HSE06 hybrid DFT gives a Be_{Fe} center in Fe2O3 [#167] (12.5% Be substitution) a net spin magnetic moment per cell of 12 μB and a largest local spin magnetic moment μ_spin of 4.165 μB.

r2SCAN meta-GGA predicts that a SrYZn2Ga2(11-20) slab [#164] (4.4 Å thick film) (remark: doubtful) has a work function Φ of 3.44 eV.

HSE06 hybrid DFT gives CoNb3S6 [#182] an electronic density of states near the Fermi level (within about 0.4 eV) of 0.164 states/eV per atom.

SevenNet-0 (machine-learned potential) predicts that Mg4Pt2InAl [P-6m2] has an elastic stiffness c44 of 26.98 GPa, a Hill-averaged Poisson ratio of 0.372, a polycrystalline longitudinal sound velocity of 4.350 km/s, a speed of sound (shear waves, polycrystal) of 1.961 km/s and a Debye characteristic temperature from elastic data of 247.0 K.

DFT-LDA predicts that the (100) surface of Cd5Se4Te [I-4] (4.9 Å film) has an E_vac − E_CBM of 4.37 eV.

DFT-LDA predicts that the (110) surface of CuInSn [F-43m] (8.9 Å film) (remark: doubtful: it includes the strain energy of another functional's geometry) has a surface energy of 0.87 J/m2.

DFT (PBEsol) gives a neutral Ba interstitial in BaMg6Zn4 [P-6m2] (33-atom cell, from the pure elements) a formation energy of 2.20 eV.

AM05 gives a neutral V_{Se} center (next to 4 Ni) in AuNi5Se8 [#216] (28-atom supercell, referenced to the pure elements) (remark: doubtful: it includes the strain energy of another functional's geometry) a formation energy of 1.55 eV.

DFT (PBEsol) gives a Ge5Si(010) slab [#11] (film thickness: 6.0 Å, termination: H) an E_vac − E_VBM of 4.58 eV.

r2SCAN meta-GGA gives GaAl5P3Sb3 [#25] a hole effective mass m_h* harmonically averaged over directions of 0.266 m_e, a Hill shear modulus of 41.44 GPa, a VRH-averaged elastic modulus E of 103.7 GPa, a Hill-averaged Poisson ratio of 0.251, an empirical-model Hv of 6.258 GPa and a polycrystalline longitudinal sound velocity of 5.775 km/s.

DFT (PBEsol) predicts that Mg substituting for Bi (5-fold site) in SrPd2Bi2 [P-1] (1 in 12) has a substitution energy E_sub of 0.52 eV.

DFT (PBEsol) predicts that a Gd_{Y} center in LaYP2 [#123] (substitution level 1/8) has a substitution energy E_sub of 0.03 eV.